First-principles data

Crystal & Space group & Theory & Remark & Energy of mixing from In4TeSeS2 and Ga4TeSeS2 in the P3m1 structure [meV/atom] \\
\hline
ordered In$_{0.375}$Ga$_{0.625}$Te$_{0.25}$Se$_{0.25}$S$_{0.5}$ & P3m1, No. 156 & r2SCAN+D3(BJ)-ATM & doubtful: the cell and its end members may not have kept one structure & 33.47 \\
ordered In$_{0.625}$Ga$_{0.375}$Te$_{0.25}$Se$_{0.25}$S$_{0.5}$ & P3m1, No. 156 & LDA+SOC & doubtful: it includes the strain energy of another functional's geometry & 15.70 \\
ordered In$_{0.25}$Ga$_{0.75}$Te$_{0.25}$Se$_{0.25}$S$_{0.5}$ & P3m1, No. 156 & PBE0 & doubtful: it includes the strain energy of another functional's geometry & 3.851 \\